Calculated properties

Calculations on MeOH adsorbed on bare CoSi2(111), ending in a Si-Co-Si trilayer (molecularly adsorbed at 0.91 per nm²) with r2SCAN+rVV10 yield a shortest interfacial O-Si bond, adsorbate O to substrate Si of 1.91 angstrom, a largest change in C-O bond length on adsorption of 0.042 angstrom, a largest change in O-H bond length on adsorption of 0.015 angstrom and a largest change in C-H bond length on adsorption of -0.008 angstrom. With r2SCAN, we obtain for an O atom (bonded to 2 In and 2 Zn at 1.91 to 2.12 Å) in a-InZnO (In:Zn = 1:1) (defect-free, melt-quenched sample 1) (remark: such values missed their lab check; a learned potential made the glass) an oxygen-17 quadrupolar coupling C_Q of -1.54 MHz and a η (EFG) of 0.66.